When the reaction Hf(NMe2)4 → HfC8H24N4(H)* (in which the surface's O-H bond parts, with what it took from the surface in brackets; Hf(NMe2)4 = tetrakis(dimethylamido)hafnium) at a full inhibitor layer of dichlorodimethylsilane (bound by SiMe2Cl2 + H* → SiC2H6Cl* + HCl; 3.3 per nm²), less one molecule per cell, on amorphous HfO2 with 6.7 OH per nm² (1.19 nm² cell) is calculated with optB88-vdW//r2SCAN+rVV10 (remark: not checked against measurements; a product has no bond to the surface, and might desorb; one patch of a glass that a learned potential made), the ΔE$_{rxn}$ (separated reactants → adsorbed products) is -0.86 eV.
We ran transition-state theory on HSE06-D3(BJ)//r2SCAN+rVV10 on bis(ethylcyclopentadienyl)ruthenium adsorbed on a full inhibitor layer of acetic acid (bound by AcOH + OH* → C2H3O2* + H2O; 4.1 per nm²), less one molecule per cell, on amorphous MoO$_3$ with 4.1 OH/nm² (model of the native oxide on Mo) (1.46 nm² surface unit cell) (remark: not checked against measurements; a structure isn't fully relaxed; one patch of a glass that a learned potential made; the reference layer relaxed to a lower form; with estimated vibrations) and found that its log10 k$_{des}$ (k$_{des}$ in s⁻¹) for desorption of the intact molecule at 150 °C is 12.6.
We ran optB88-vdW//r2SCAN+rVV10 on the reaction Ir(acac)3 → Ir(acac)2* + acac* (Ir(acac)3 = tris(acetylacetonato)iridium) on pristine Ru(0001) (1.57 nm² surface unit cell) (remark: r2SCAN+rVV10 missed its lab check on barriers) and found that its transition-state energy referenced to the reactants at infinite separation is -2.14 eV.
When the reaction [C4H11O3Si]H* + Hf(NMe2)4 → [C4H11O3Si]Hf(NMe2)3* + HNMe2 (Hf(NMe2)4 = tetrakis(dimethylamido)hafnium) at a full inhibitor layer of butyltrihydroxysilane (bound by Si(nBu)(OH)3 → SiC4H11O3* + ½ H2; 5.4 per nm²) on pristine W(110) (cell footprint 1.48 nm², gas pressure set to 10 Pa) is calculated with transition-state theory on rev-vdW-DF2//r2SCAN+rVV10 (remark: not checked against measurements; from a constrained structure, not a true saddle; the final products' energy is unknown; with estimated vibrations), the log₁₀ of the net reaction rate per surface site (s⁻¹) at 150 °C, side reactions ignored is -47.4, the log₁₀ of the net reaction rate per surface site (s⁻¹) at 250 °C, side reactions ignored is -39.7 and the log₁₀ of the net reaction rate per surface site (s⁻¹) at 350 °C, side reactions ignored is -34.4.
When the reaction Ru(tmm)(CO)3 → C7H5O3Ru* + H* (by C-H scission, and then H2O leaves to the gas; Ru(tmm)(CO)3 = tricarbonyl(trimethylenemethane)ruthenium) at a full inhibitor layer of 3-hexyne (bound by hexyne + H* → C6H11*; 2.8 per nm²), less one molecule per cell, on wurtzite CoO(0001) with 5.7 bridging OH per nm² (a model of cobalt's native oxide) (1.40 nm² cell, gas at 10 Pa) is calculated with transition-state theory on rev-vdW-DF2//r2SCAN+rVV10 (remark: not checked against measurements; from a constrained structure, not a true saddle; the highest top is that of the by-product's leaving; the true top may be higher; this method nearly closes the oxide's gap; with estimated vibrations), the log₁₀ of the net reaction rate per surface site (s⁻¹) at 150 °C, side reactions ignored is -15.8, the log₁₀ of the net reaction rate per surface site (s⁻¹) at 250 °C, side reactions ignored is -12.9 and the log₁₀ of the net reaction rate per surface site (s⁻¹) at 350 °C, side reactions ignored is -11.0.
We ran transition-state theory on rev-vdW-DF2//r2SCAN+rVV10 on H2 adsorbed on amorphous WO3 with 4.1 OH per nm² (a model of tungsten's native oxide), carrying the product of O-H* + RuCpEt(CO)2 → O-Ru(C5H5)(CO)2* + C2H6 (1.46 nm² cell, gas at 10 Pa) (remark: not checked against measurements; one patch of a glass that a learned potential made; the precursor's own reaction is doubtful) and found that its log10 of the equilibrium site occupancy (fraction of sites) by the intact molecule at 250 °C, neglecting reactions is -8.2.
We ran r2SCAN+rVV10 on the reaction [C6H5N]H* + Mn(iPr-amd)2 → [C6H5N]Mn(iPr-amd)* + HiPr-amd (Mn(iPr-amd)2 = bis(N,N'-diisopropylacetamidinato)manganese) at a full inhibitor layer of aniline (bound by aniline → C6H6N* + ½ H2; 4.5 per nm²), less one molecule per cell, on clean (100) surface of TiN (1.78 nm² surface unit cell) (remark: not checked against measurements; a higher saddle may lie on the way; an unconfirmed saddle) and found that its transition-state energy referenced to the reactants at infinite separation is 1.85 eV and its energy barrier with respect to the adsorbed state is 2.77 eV.
When the reaction [C4H9S]* + HfCl4 → Cl* + [C4H9S]HfCl3 at a full inhibitor layer of butanethiol (bound by BuSH + NH2* → C4H9S* + NH3; 3.4 per nm²) on Si(100)-(2×1), with one NH2 and one H on each dimer, and every NH2 on the same side of the row (1.18 nm² cell, gas at 10 Pa) is calculated with transition-state theory on optB88-vdW//r2SCAN+rVV10 (remark: not checked against measurements; an unconfirmed saddle; the separated products may be too high; with estimated vibrations), the log₁₀ of the net reaction rate per surface site (s⁻¹) at 150 °C, side reactions ignored is -4.5, the log₁₀ of the net reaction rate per surface site (s⁻¹) at 250 °C, side reactions ignored is -3.5 and the log₁₀ of the net reaction rate per surface site (s⁻¹) at 350 °C, side reactions ignored is -2.9.
We ran transition-state theory on rev-vdW-DF2//r2SCAN+rVV10 on the reaction [C8H18O3P]* + Mo(CO)6 → [C8H18O3P]Mo(CO)5* + CO at a full inhibitor layer of octylphosphonic acid (bound by OctPO3H2 + NH2* → PC8H18O3* + NH3; 4.3 per nm²), less one molecule per cell, on a-Si$_3$N$_4$ surface bearing 4.3 NH$_2$ groups and 4.3 NH groups per nm² (cell footprint 1.16 nm², gas pressure set to 10 Pa) (remark: not checked against measurements; its edge-sharing tetrahedra may be unusually reactive; one patch of a glass that a learned potential made; the reference layer relaxed to a lower form; the slab has a lower form; with estimated vibrations) and found that its log₁₀ of the net reaction rate per surface site (s⁻¹) at 150 °C, side reactions ignored is -20.9, its log₁₀ of the net reaction rate per surface site (s⁻¹) at 250 °C, side reactions ignored is -17.0 and its log₁₀ of the net reaction rate per surface site (s⁻¹) at 350 °C, side reactions ignored is -14.3.
When the reaction Co(C5H5)* + H2 → CoH* + CpH on Cu2O(100) with 5.6 bridging OH per nm² (a model of copper's native oxide), carrying the product of O-H* + CoCp2 → O-Co(C5H5)* + CpH (1.43 nm² surface unit cell) is calculated with r2SCAN+rVV10 (remark: not checked against measurements; a bond of the adsorbed molecule is much longer than in the gas; a spin crossing wasn't calculated; the precursor's own reaction is doubtful), the energy barrier with respect to the adsorbed state is 0.61 eV.
When the reaction C4H9S* + H2 → BuSH + H* at a full inhibitor layer of butanethiol (bound by BuSH → C4H9S* + ½ H2; 5.9 per nm²) on pristine Mo(110) (1.54 nm² surface unit cell) is calculated with rev-vdW-DF2//r2SCAN+rVV10 (remark: r2SCAN+rVV10 missed its lab check on layers' densities and losses), the reaction energy from the separated reactants to the separated products is 1.78 eV.
When the reaction O-H* + HfCl4 → O-HfCl3* + HCl at a full inhibitor layer of (dimethylamino)trimethylsilane (bound by SiMe3(NMe2) + H* → SiC3H9* + C2H7N; 3.0 per nm²) on hydroxylated monoclinic ZrO$_2$($\bar{1}$11) with 4.5 bridging OH nm⁻² (cell footprint 1.33 nm², gas pressure set to 10 Pa) is calculated with transition-state theory on r2SCAN+rVV10 (remark: not checked against measurements; from a constrained structure, not a true saddle; the top may be a constrained point on the way into the layer; with estimated vibrations), the log10 of the forward prefactor in s⁻¹ at 250 °C, with the adsorbed state as the initial state is 10.2 and the decadic logarithm of the rate coefficient in s⁻¹ for reaction out of the adsorbed state at 250 °C is -3.7.
We ran r2SCAN+rVV10 on Si2H6 adsorbed on dimerized Ge(100)-(2×1) surface saturated with one H atom per dimer atom (1.28 nm² surface unit cell) (remark: not checked against measurements) and found that its non-dissociative adsorption energy (negative if bound) is -0.37 eV.
We ran transition-state theory on HSE06-D3(BJ)//r2SCAN+rVV10 on the reaction O-H* + Cu(dmap)2 → O-Cu(dmap)* + Hdmap (Cu(dmap)2 = bis(1-dimethylamino-2-propoxo)copper) on amorphous SiO$_2$ film surface with an areal OH density of 4.1/nm² (cell footprint 1.45 nm², gas pressure set to 10 Pa) (remark: r2SCAN+rVV10 missed its lab check on sticking probabilities; no saddle was found; one patch of a glass that a learned potential made; the slab has a lower form) and found that its base-10 logarithm of the reactive sticking coefficient, 250 °C is 0.0.
When the initial uptake of methoxo(methyl)bis(methylcyclopentadienyl)hafnium with no inhibitor on Si(110), with one H on each top Si atom versus amorphous SiO2 with 4.1 OH per nm² (precursor at 10 Pa) is calculated with transition-state theory on optB88-vdW//r2SCAN+rVV10 (no better than guessing on published processes) (remark: r2SCAN+rVV10 missed its lab check on sticking probabilities; first steps on ideal surfaces, not a film's selectivity; one patch of a glass that a learned potential made; the reference surface relaxed to a lower form; the slab has a lower form; this approach missed its lab check on selectivity), the log10[R(H/Si(110))/R(SiO$_2$)] at T = 150 °C is -15.7, the log10[R(H/Si(110))/R(SiO$_2$)] at T = 250 °C is -14.0 and the log10[R(H/Si(110))/R(SiO$_2$)] at T = 350 °C is -12.7.
We ran transition-state theory on optB88-vdW//r2SCAN+rVV10 on bis(ethylcyclopentadienyl)ruthenium adsorbed on a full inhibitor layer of 1,3-diisopropylimidazol-2-ylidene (bound by IiPr → IiPr*; 1.3 per nm²), less one molecule per cell, on bare Cu(111) (1.48 nm² cell, gas at 10 Pa) (remark: not checked against measurements; with estimated vibrations) and found that its log10 of the equilibrium site occupancy (fraction of sites) by the intact molecule at 250 °C, neglecting reactions is -2.1.
When the reaction O-H* + Ru(tmm)(CO)3 → O-Ru(CO)3(tmm·H)* (Ru(tmm)(CO)3 = tricarbonyl(trimethylenemethane)ruthenium) at a full inhibitor layer of pyridine (bound by pyridine → pyridine*; 1.9 per nm²) on Ru(0001) surface covered by disordered RuO$_2$ with 3.8 OH/nm² (Ru native-oxide model) (cell footprint 1.57 nm², gas pressure set to 10 Pa) is calculated with transition-state theory on rev-vdW-DF2//r2SCAN+rVV10 (remark: not checked against measurements; its electronic state is in doubt; one patch of a glass that a learned potential made; the reference layer relaxed to a lower form; with estimated vibrations), the decadic logarithm of the rate coefficient in s⁻¹ for reaction out of the adsorbed state at 250 °C is -1.7.
When the initial uptake of Co(CO)3(NO) with no inhibitor on bare Cu(111) versus amorphous SiO2 with 4.1 OH per nm² (precursor at 10 Pa) is calculated with transition-state theory on r2SCAN+rVV10 (no better than guessing on published processes) (remark: this method missed its lab check on sticking probabilities; first steps on ideal surfaces, not a film's selectivity; one patch of a glass that a learned potential made; the slab has a lower form; this approach missed its lab check on selectivity), the base-10 logarithm of the uptake rate on Cu(111) relative to SiO$_2$ at 150 °C is 14.7.
We ran transition-state theory on rev-vdW-DF2//r2SCAN+rVV10 on the reaction MoCl5 → MoCl4* + Cl* at a full inhibitor layer of 3-hexyne (bound by hexyne → C6H9* + ½ H2; 3.2 per nm²) on clean distorted cubic-phase TaN(100) (cell footprint 1.54 nm², gas pressure set to 10 Pa) (remark: not checked against measurements; each molecule is taken to wait as the bound ion; from a constrained structure, not a true saddle; its electronic state is in doubt; the ideal slab's distortion is peculiar to this cell; the inhibitors move aside, over an unknown barrier; the top may be a constrained point on the way into the layer; with estimated vibrations) and found that its decadic logarithm of the reverse reaction rate constant, k in s⁻¹, at 400 °C is 11.0.
When the reaction Ru(dmbd)(CO)3 → Ru(dmbd)(CO)2* + CO (Ru(dmbd)(CO)3 = tricarbonyl(2,3-dimethylbutadiene)ruthenium) on (0001)-oriented hexagonal La$_2$O$_3$ with a hydroxyl-terminated surface carrying 10.0 OH sites per nm² (1.20 nm² surface unit cell) is calculated with optB88-vdW//r2SCAN+rVV10 (remark: not checked against measurements; the slab has a lower form; the surface has many forms, and lower ones may exist), the ΔE$_{rxn}$ (separated reactants → adsorbed products) is -0.25 eV, the reaction energy from the separated reactants to the separated products is 0.05 eV and the reaction energy for desorption of the gaseous product is 0.30 eV.
We ran r2SCAN+rVV10 on tetrakis(dimethylamido)hafnium adsorbed on a full inhibitor layer of pyridine (bound by pyridine → C5H4N* + ½ H2; 4.2 per nm²) on pristine Pt(111) (1.67 nm² surface unit cell) (remark: not checked against measurements) and found that its non-dissociative adsorption energy (negative if bound) is -0.71 eV.